Calculated properties

formula; space group; theory; result
ErNiSn; Pnma; r2SCAN; "colour CIELAB (L*) 72; colour CIELAB (a*) 4; colour CIELAB (b*) 2; colour CIELAB (C*) 5"
SrMnZrN3; P21/m; r2SCAN; "bulk over shear modulus 1.34; longitudinal sound speed 5.57 km/s; transverse sound speed 3.41 km/s; mean sound speed 3.76 km/s; Debye temperature 450 K; minimum lattice thermal conductivity 1.1 W/(m K)"
Zr6PtSn; Pm-3; r2SCAN; "unscreened plasma energy of free electrons 3.04 eV; lowest plasmon 16.36 eV; plasmonic quality −ε1/ε2 at 633 nm 0.75; sunlight absorbed by an opaque piece 34 %; daylight through a 10 nm film 23 %; mean interband ε2 from 800 to 2500 nm 54"
LaPdZn2Si; Imm2; r2SCAN; "plasma frequency 4.77 eV; rms Fermi velocity 6.13 ×10⁵ m/s; resistivity times mean free path 14.2 ×10⁻¹⁶ Ω m²; lowest plasma frequency 4.41 eV; highest plasma frequency 5.39 eV; resistivity times mean free path along best axis 11.6 ×10⁻¹⁶ Ω m²"
MoIrPt; Imm2; r2SCAN; "interband ε2 (0.5 eV) 39; interband ε2 (0.75 eV) 40; interband ε2 (1 eV) 41; interband ε2 (1.25 eV) 47; interband ε2 (1.5 eV) 45; interband ε2 (2 eV) 45"
VMo2Cr; F-43m; r2SCAN; "site moments (V) -1.05 μB; site moments (Cr) 1.72 μB"
SrNiSb; C2/m; r²SCAN+rVV10; "states at the Fermi level per eV per atom of its element (Sr 4d) 0.28; states at the Fermi level per eV per atom of its element (Ni 3d) 1.00; states at the Fermi level per eV per atom of its element (Sb 5s) 0.016; states at the Fermi level per eV per atom of its element (Sb 5p) 0.58"
TiV2Ga2; P4/mbm; r2SCAN; states at the Fermi level 0.49 per eV per atom